Computed values

| Crystal | Symmetry | Theory | Remark | Computed band gap [eV] |
|---|---|---|---|---|
| Cu2AsBr5 | P1, triclinic | hybrid DFT (HSE06) | - | 1.78 |
| Na2Co(PO4)F | P63/m | hybrid DFT (HSE06) | - | 4.94 |
| K2(HF)4(HF2)F | P21/c | DFT (r2SCAN) | - | 8.18 |
| YVF6 | Fm-3m | hybrid DFT (HSE06) | - | 3.53 |
| Sr2NiPd2 | Immm | DFT (r2SCAN) | - | 0.00 |
| Cs$_2$Li$_2$PaSe$_4$ | C2/m, monoclinic | hybrid DFT (HSE06) | - | 2.22 |
| KPO2F2 | Pnma | hybrid DFT (HSE06) | - | 7.38 |
| La$_2$Au$_3$In | Fmmm, orthorhombic | DFT (r2SCAN) | - | 0.00 |
| KSn$_2$VBr$_8$ | P-1, triclinic | hybrid DFT (HSE06) | - | 2.22 |
| NaAu$_3$TiSe$_4$ | P-43m, cubic | hybrid DFT (HSE06) | - | 1.01 |
| C$_8$H$_{10}$KNO$_6$S | P-1, triclinic | hybrid DFT (HSE06) | - | 4.65 |
| PrNdCu2O2S2 | P4mm | hybrid DFT (HSE06) | 4f levels left out | 2.88 |